1. Ba₃CeTh₂P₆ in C2/m: r2SCAN+rVV10 effective mass of electrons 0.99 m0
2. Na₂DySbTe₄ in P2/m: r2SCAN+rVV10 effective mass of electrons 0.23 m0
3. titanium dibromide in P3̄m1: r2SCAN+U+rVV10 effective mass of electrons 4.80 m0
4. Tl₂NpI₄Br₂ in C2/m: r2SCAN+rVV10 effective mass of electrons 16.00 m0